First-principles data

We ran HSE06-D3(BJ)//r2SCAN+rVV10 with a ωB97M-V cluster correction on the reaction O-WF5* + glycol → O-WF4(OCH2CH2OH)* + HF (co-reactant's ligand exchange; following O-H* + WF6 → O-WF5* + HF; the grafted W is bonded to one O of the surface) on (101) surface of α-cristobalite SiO2 with 4.9 Q³ silanols per nm² (simulation cell of area 1.63 nm²) (remark: not checked against measurements) and found that its adsorption energy prior to reaction (negative values indicate binding) is -1.07 eV, its overall reaction energy ΔE (isolated reactants → isolated products) is -0.49 eV, its energy change on going from infinitely separated reactants to surface-bound products, before any desorb is -0.99 eV and its desorption energy of the gas-phase product is 0.50 eV.
When the ligand transfer F* + Zn(acac)2 → acac* + ZnF(acac), which hands acac to a top Li atom (originally bonded to 5 F) on (100) surface of LiF (cell area 1.18 nm²) is calculated with HSE06-D3(BJ)//r2SCAN+rVV10 (remark: not checked against measurements; crowded by its periodic images), the pre-reaction adsorption energy, negative for a bound state is -1.57 eV.
When the reaction O-H* + SiCl4 → O-SiCl3* + HCl (first ligand exchange) on hydroxylated wurtzite ZnO (0001) bearing 5.6 bridging OH/nm² (simulation cell of area 1.08 nm²) is calculated with RPBE//r2SCAN+rVV10 (remark: not checked against measurements; the polar slab has an unscreened field), the adsorption energy prior to reaction (negative values indicate binding) is -0.29 eV and the energy of the separated products relative to the separated reactants for the best site identified is -0.46 eV.
We ran ωB97M-V//r2SCAN+rVV10 on the reaction O-H* + Si2Cl6 → O-Si(SiCl3)Cl2* + HCl (first ligand exchange; SiCl3 = trichlorosilyl) on mixed OH- and H-terminated Ge(100)-(2×1), one of each on every dimer, OH all on one side of the dimer row (surface supercell of 1.28 nm²) (remark: not checked against measurements) and found that its adsorption energy prior to reaction, negative for binding is -0.91 eV, its reaction energy ΔE, separated reactants → separated products is -0.75 eV, its reaction energy excluding product desorption (separated reactants to adsorbed products) is -1.07 eV and its desorption energy of the gaseous product is 0.32 eV.
When the reaction H(g) + F* → HF(g) (abstraction by a radical) at a surface C atom on otherwise hydrogen-terminated diamond(111) (next to an H-covered C atom, in-plane cell area 0.88 nm²) is calculated with RPBE//r2SCAN+rVV10 (remark: not checked against measurements), the adsorption energy prior to reaction, negative for binding is 0.03 eV, the reaction energy ΔE, separated reactants → separated products is -1.20 eV, the reaction energy excluding product desorption (separated reactants to adsorbed products) is -1.14 eV and the desorption energy of the gaseous product is -0.06 eV.
We ran rev-vdW-DF2//r2SCAN+rVV10 on the reaction H2Se(g) → SeH* + H* (dissociative adsorption; SeH goes to the In atom and H to the P atom) at two bonded surface atoms (bare In and bare P) on adsorbate-free InP(110) (surface supercell of 1.47 nm²) (remark: not checked against measurements) and found that its adsorption energy prior to reaction, negative for binding is -0.84 eV and its overall reaction energy, from the separated reactants to the product is -1.25 eV.
We ran RPBE//r2SCAN+rVV10 on the reaction Si-H* + LaCp3 → Si-La(C5H5)2* + CpH (ligand exchange on a hydrogen-ended surface) on Si(100)-2×1 slab with the dangling bond of every dimer atom saturated by one H (simulation cell of area 1.18 nm²) (remark: not checked against measurements) and found that its adsorption energy prior to reaction (negative values indicate binding) is 0.48 eV, its overall reaction energy ΔE (isolated reactants → isolated products) is 1.27 eV, its energy of the separated products relative to the separated reactants for the best site identified is 1.32 eV, its energy change on going from infinitely separated reactants to surface-bound products, before any desorb is 1.60 eV and its desorption energy of the gas-phase product is -0.33 eV.
When the reaction AsH2C(CH3)3(g) + Cl* → AsHC(CH3)3* + HCl(g) (exchange with a surface group; the molecule's H atom bonds to the surface group's Cl atom, and the rest of the molecule stays on the surface) at a surface Ga atom on GaAs(111)A-2×2, otherwise clean (next to an H-covered As atom, in-plane cell area 1.66 nm²) is calculated with rev-vdW-DF2//r2SCAN+rVV10 (remark: not checked against measurements), the adsorption energy prior to reaction, negative for binding is -0.83 eV, the reaction energy ΔE, separated reactants → separated products is 0.78 eV, the reaction energy excluding product desorption (separated reactants to adsorbed products) is 0.57 eV and the desorption energy of the gaseous product is 0.21 eV.
When the reaction H2 → H* + H* (dissociative adsorption) on bare β-Ga2O3(010) (surface supercell of 1.37 nm²) is calculated with HSE06-D3(BJ)//r2SCAN+rVV10 (remark: not checked against measurements), the adsorption energy prior to reaction, negative for binding is -0.25 eV and the energy of the product at the best site found, relative to the separated reactants is -1.64 eV.
When the reaction PH3(g) → PH2* + H* (dissociative adsorption) at the two atoms of one dimer (bare As and bare As) on clean AlAs(001)-c(4×4)β (the dimer is the middle one of its block, 1.28 nm² cell) is calculated with r2SCAN+rVV10 (remark: not checked against measurements), the adsorption energy prior to reaction (negative values indicate binding) is -0.26 eV.
When the ligand transfer O* + TiF4 → O-TiF3* + F*, which hands F to a top Al atom (originally bonded to 3 O) on bare amorphous Al2O3 (1.11 nm² cell) is calculated with RPBE//r2SCAN+rVV10 (remark: not checked against measurements; one patch of a glass that a learned potential made), the pre-reaction adsorption energy, negative for a bound state is -1.40 eV.
When the etch step *GaCl + HF(g) → *GaCl-F + H (on 1 N) (HF splitting its H-F bond) on GaN(0001), with three Cl for every four top Ga atoms (at a site where one Ga atom starts bonded to N at 1.94, N at 1.95, N at 1.97, Cl at 2.17 Å, 1.05 nm² cell) is calculated with rev-vdW-DF2//r2SCAN+rVV10 (remark: not checked against measurements; the polar slab has an unscreened field), the pre-reaction adsorption energy, negative for a bound state is -0.28 eV and the reaction energy ΔE_r from the isolated reactants to the product is 0.68 eV.
We ran RPBE//r2SCAN+rVV10 on the reaction O-H* + MgCp2 → O-Mg(C5H5)* + CpH (first ligand exchange) on hydroxylated anatase TiO2(001) with 4.7 terminal OH/nm² (surface supercell of 1.28 nm²) (remark: not checked against measurements; a structure isn't fully relaxed) and found that its adsorption energy prior to reaction, negative for binding is 0.32 eV.
When the reaction O-H* + Sn(NMe2)4 → O-Sn(NMe2)3* + HNMe2 (first ligand exchange) on hydroxylated monoclinic HfO2(-111) with 2.3 terminal OH, 2.3 bridging OH and 2.3 H2O per nm² (surface supercell of 1.31 nm²) is calculated with HSE06-D3(BJ)//r2SCAN+rVV10 (remark: not checked against measurements), the adsorption energy prior to reaction, negative for binding is -1.43 eV, the reaction energy ΔE, separated reactants → separated products is -0.42 eV, the ΔE_rxn from the separated reactants to the separated products, at the most favourable site found is -1.94 eV, the reaction energy excluding product desorption (separated reactants to adsorbed products) is -1.38 eV and the desorption energy of the gaseous product is 0.96 eV.
We ran RPBE//r2SCAN+rVV10 on the reaction H2O(g) → OH* + H* (dissociative adsorption) at the two atoms of one dimer (bare As and bare As) on clean InAs(001)-β2(2×4) (the dimer is a top one, 2.96 nm² cell) (remark: not checked against measurements; the adsorbed state is at another site) and found that its adsorption energy prior to reaction, negative for binding is -0.28 eV.
We ran RPBE//r2SCAN+rVV10 on the etch step (*N)SiCl3 + HF(g) → *NH + SiCl3F(g) (HF breaking the last Si-N back bond; once the site has reacted with 2 HCl) on β-Si3N4(0001) with 6.0 Cl and 6.0 NH per nm² (1.50 nm² cell) (remark: not checked against measurements; includes the strain of a crowded layer) and found that its pre-reaction adsorption energy (negative = favorable) is 0.15 eV, its overall reaction energy (isolated reactants to isolated products) is -2.44 eV, its final-state energy relative to the separated reactants (products still adsorbed) is -2.27 eV and its desorption energy of the gas-phase product is -0.18 eV.